According to r²SCAN, Ti$_4$NbN$_5$ (space group R$\bar{3}$m) has an average DOS within approximately ±0.4 eV of the Fermi level of 0.407 states/eV per atom.

At the GGA-PBE level, Ge substituting for Ga in Sc2GaAlO6 (space group R3) (1 in 4) shows a net spin magnetization integrated over the cell of 0.998 μ_B and a largest local spin magnetic moment μ$_{spin}$ of 0.302 μ_B.

At the GGA-PBEsol level, Pd substituting for Cu in Co2Cu (space group P2/m) (8.33% Pd) shows an average DOS within approximately ±0.4 eV of the Fermi level of 1.117 states/eV per atom, a spin polarization near the Fermi level of -68.74 %, a net spin magnetization integrated over the cell of 39.85 μ_B and a largest local spin magnetic moment μ$_{spin}$ of 1.701 μ_B.

At the GGA-PBE level, L12 TaCo$_3$(111) surface (space group Pm$\bar{3}$m) (4.1 Å thick film) shows an average DOS within approximately ±0.2 eV of the Fermi level of 1.880 states/eV per atom.